Simulation summary

| Formula | Space group | Method | Result |
|---|---|---|---|
| IrRh4Fe | Pmmm, No. 47 | r²SCAN + spin-orbit coupling | μ_orb of Fe (spins ∥ b) 0.059 μB |
| IrRuFeNb | Pmmm, No. 47 | r²SCAN + spin-orbit coupling | Fe orbital moment for magnetization along the a axis 0.046 μB |
| FeMnScC2 | I-4m2, No. 119 | r²SCAN + spin-orbit coupling | orbital moment of Mn for c-axis magnetisation 0.015 μB; orbital moment of Fe for c-axis magnetisation 0.015 μB; Sc orbital moment for magnetization along the a axis -0.005 μB; Mn orbital moment for magnetization along the a axis 0.019 μB |
| Ca2Mn2Ge2N | C2/m | r²SCAN + spin-orbit coupling | μ_orb of Mn (spins ∥ b) 0.006 μB; μ_orb of Ge (spins ∥ b) 0.001 μB; Mn orbital moment for magnetization along [304] 0.009 μB; Ge orbital moment for magnetization along [304] 0.003 μB |
| La12Co6Bi | Im-3 | r²SCAN + spin-orbit coupling | μ_orb of Co (spins ∥ b) 0.040 μB; La orbital moment for magnetization along the a axis -0.003 μB; Co orbital moment for magnetization along the a axis 0.043 μB |
| SnMn3O8 | R-3m, No. 166 | r²SCAN + spin-orbit coupling | orbital moment of Mn for c-axis magnetisation -0.013 μB |
| MnRb2Cl4 | I4/mmm, No. 139 | r²SCAN + spin-orbit coupling | orbital moment of Mn for c-axis magnetisation 0.005 μB; Mn orbital moment for magnetization along [110] 0.005 μB |
| RaCrS2 | P4/nmm | r²SCAN + spin-orbit coupling | Cr orbital moment for magnetization along the a axis -0.012 μB |